Calculated properties

[PBEsol] In₄Ga₂P₃As₃ [Cm, No. 8], +1% uniaxial strain along [001]: E(ε) − E(0) = 0.466 meV per atom, uniaxial stress σ (positive in tension) = 0.633 GPa
[LDA] ScTaO₄ [I4̄m2, No. 119]: Debye temperature derived from elastic moduli = 430.5 K
[PET-OMat-S (machine-learned potential)] GaTaSe₄ [Cmmm, No. 65] (remark: without LO-TO splitting): top zone-centre optical mode = 231 1/cm
[PBE] ZrW2TiSi4 [Pmm2], at 4 GPa: volume per atom = 15.4 A^3/atom
[PBEsol] ordered W₀.₅Mo₀.₅O₃ [P42₁2, No. 90]: volume per atom = 13.5 A^3/atom
[PBEsol] ZrNbFe₂ [Amm2, No. 38]: E_form = -0.06 eV per atom
[PBE] GeSiO4 [C2], -3.6% biaxial strain in the (001) plane: a-axis length = 4.863 Å, unit-cell edge length b = 8.662 Å, c = 8.623 Å, calculated density = 3.013 g/cm^3, average nearest-neighbor distance = 1.657 Å, shortest Ge–X distance (X in the first shell) = 1.741 Å
[PBEsol] ScSr2VO6 [P4/mmm], at 6 GPa: density of states N(E) averaged over approximately EF ± 0.2 eV = 0.116 states/eV per atom
[PBE] MgZn₅O₆ [R3, No. 146], +2% biaxial strain in the (0001) plane: electron band mass = 0.20 m0
[PBEsol] CdBi₂Se₄, freestanding sheet, on the lattice of PbBi2Se4: CBM depth below vacuum = 5.20 eV
[PBEsol] Pb2FeBiO6 [Fm-3m] (remark: not the ground state; doubtful: the k-mesh, or the interpolation on it, may be too coarse): magnetic moment per atom = 0.29 μB/atom
[PBEsol] HfZrTi₂O₈ [Cm, No. 8], +1.12% shear strain between [010] and [100]: E(ε) − E(0) = 0.175 meV per atom, σ_shear = 0.395 GPa
[PBE] KSrTiBiO₆ [F4̄3m, No. 216], on the lattice of KSrZrBiO6: average nearest-neighbor distance = 2.224 Å, average Ti-site bond length (6 nearest neighbors) = 2.021 Å
[MACE-MPA-0 (machine-learned potential)] TaV6N7 [R-3]: E_form = -1.03 eV per atom
[PBEsol] AgTaP2 [R-3m], at 2.5 GPa: volumetric strain = -2.294 %
[HSE06] Bi₄Sb₂Te₉, freestanding sheet, +1% biaxial strain in its plane: calculated bandgap energy = 1.10 eV